First-principles data

We ran r2SCAN+rVV10 on Pnnm RuSb2(110) on P-4m2 CdZnTe2(100) [zincblende (110)] and found that its work of interfacial separation is 0.500 J/m^2, its minimum atom–atom distance between film and substrate is 2.93 Å and its interfacial dipole energy is -0.401 eV.

We ran r2SCAN+rVV10 on Ag (111) on top of HfO₂ (001) (baddeleyite structure) (remark: this method failed a lab check: a work of adhesion's change between two substrates) and found that its work of separation (WoS) is 0.800 J/m^2, its adhesion energy W_ad (capped at twice the metal's surface energy) is 0.805 J/m^2 and its Young–Dupré contact angle is 111 degrees.